Crystal & Case & Functional & Remark & Transition level above valence band of amorphous InGaZnO4 (+2/+1) [eV] \\
\hline
near-interfacial V_O defect containing 2 added F atoms, a-HfO$_{2}$ on a-InGaZnO$_{4}$ & distance from interface 1 into the amorphous HfO$_{2}$: 0.0 Å & r²SCAN & one site in one model; a metastable level in HSE06; includes a wider rearrangement of the stack; involves a charge at which the stack's own anions bond to each other; the same calculation in HSE06 missed its lab check & 0.97 \\